{"compound": "laurionite-type Ba(OH)Cl", "system": "electrons", "method": "r2SCAN + spin-orbit coupling", "Seebeck coefficient at 600 K (doping 1e+18 per cm³) [μV/K]": -515, "Seebeck coefficient at 600 K (doping 1e+19 per cm³) [μV/K]": -319, "Seebeck coefficient at 600 K (doping 1e+20 per cm³) [μV/K]": -141, "Seebeck coefficient at 600 K (doping 1e+21 per cm³) [μV/K]": -76}
{"compound": "tetragonal Ag3SbO4", "space_group": "No. 91", "method": "r2SCAN + spin-orbit coupling", "remark": "The undoped crystal's own electrons and holes change the coefficient by 10 μV/K or more up to 10¹⁹ per cm³ at 300 K, up to 10²⁰ at 600 K and up to 10²¹ at 900 K, and the second set's often at heavier doping and lower temperature too. Those values, of which some even have their sign reversed, hang on the gap, and on giving electrons and holes the same relaxation time. r2SCAN usually makes a gap too narrow. HSE06 gives these bands a gap of 1.04 eV", "undoped conductivity over relaxation time (a, 300 K) [×10¹⁸ per Ω m s]": 0.028, "undoped conductivity over relaxation time (a, 600 K) [×10¹⁸ per Ω m s]": 0.76, "undoped conductivity over relaxation time (a, 900 K) [×10¹⁸ per Ω m s]": 2.7, "undoped conductivity over relaxation time (c, 300 K) [×10¹⁸ per Ω m s]": 0.035, "undoped conductivity over relaxation time (c, 600 K) [×10¹⁸ per Ω m s]": 0.90, "undoped conductivity over relaxation time (c, 900 K) [×10¹⁸ per Ω m s]": 3.0}
{"compound": "monoclinic CuGeSiP3", "space_group": "No. 8", "method": "r2SCAN + spin-orbit coupling", "remark": "The undoped crystal's own electrons and holes change the coefficient by 10 μV/K or more up to 10²⁰ per cm³ at 300 K, up to 10²⁰ at 600 K and up to 10²⁰ at 900 K, and the second set's often at heavier doping and lower temperature too. Those values, of which some even have their sign reversed, hang on the overlap, and on giving electrons and holes the same relaxation time. r2SCAN can close a real gap. HSE06 gives these bands a gap of 0.37 eV", "undoped conductivity over relaxation time (best conducting, 300 K) [×10¹⁸ per Ω m s]": 13, "undoped conductivity over relaxation time (best conducting, 600 K) [×10¹⁸ per Ω m s]": 26, "undoped conductivity over relaxation time (best conducting, 900 K) [×10¹⁸ per Ω m s]": 40, "undoped conductivity over relaxation time (second, 300 K) [×10¹⁸ per Ω m s]": 3.2, "undoped conductivity over relaxation time (second, 600 K) [×10¹⁸ per Ω m s]": 5.7, "undoped conductivity over relaxation time (second, 900 K) [×10¹⁸ per Ω m s]": 9.2}
{"compound": "tetragonal Ca2ZnSbN", "space_group": "No. 123", "system": "holes", "method": "r2SCAN + spin-orbit coupling", "remark": "The undoped crystal's own electrons and holes change the coefficient by 10 μV/K or more up to 10²¹ per cm³ at 300 K, up to 10²¹ at 600 K and up to 10²¹ at 900 K, and the second set's often at heavier doping and lower temperature too. Those values hang on the overlap, and on giving electrons and holes the same relaxation time. r2SCAN can close a real gap. HSE06 gives these bands no gap", "Seebeck coefficient at 900 K (doping 1e+18 per cm³) [μV/K]": 23, "Seebeck coefficient at 900 K (doping 1e+19 per cm³) [μV/K]": 24, "Seebeck coefficient at 900 K (doping 1e+20 per cm³) [μV/K]": 27, "Seebeck coefficient at 900 K (doping 1e+21 per cm³) [μV/K]": 32}